{"formula": "substrate-free Hf0.5Zr0.5O2 film with a thickness of 6 cation layers, cut parallel to the (100) plane of the polar Pca21 crystal", "case": "bare slab strained biaxially to -3%, with c as the polar axis and Hf planes alternating with Zr planes", "xc": "r2SCAN+rVV10", "remark": "not checked against measurements", "eff. coordination no., cation layer 1 from the positive-polarization side": 4.9, "eff. coordination no., cation layer 2 from the positive-polarization side": 6.3, "eff. coordination no., cation layer 3 from the positive-polarization side": 6.7, "eff. coordination no., cation layer 4 from the positive-polarization side": 6.7, "eff. coordination no., cation layer 5 from the positive-polarization side": 6.3, "eff. coordination no., cation layer 6 from the positive-polarization side": 4.9}
{"formula": "AlCl3 on Cl-functionalized α-cristobalite SiO2(101) (4.9 Cl per nm²)", "case": "intact molecule, surface coverage 0.61 nm^-2", "xc": "RPBE-D3//r2SCAN+rVV10", "remark": "not checked against measurements", "E(adsorbate/surface) − E(surface) − ½E(Al2Cl6) [eV]": 0.13}